Simulation summary

| Crystal | Space group | Theory | Proportion of κ_L due to wave-like phonon tunnelling at room temperature (Boltzmann equation, r2SCAN) [%] | Lattice thermal conductivity anisotropy ratio κ_max/κ_min at room temperature (BTE, r2SCAN) | r2SCAN phonon thermal conductivity κ_ph in the direction of poorest heat conduction at room temperature [W/m-K] | Average relative linewidth ⟨Γ/ω⟩ at room temperature from the r2SCAN phonon Boltzmann equation [%] | BTE-calculated mean phonon thermal conductivity κ_ph at room temperature using the r²SCAN functional [W/m-K] |
|---|---|---|---|---|---|---|---|
| Sr6SnO8 | Fm-3m | Boltzmann equation in r2SCAN | 6.29 | 1.00 | 5.39 | 2.59 | 5.39 |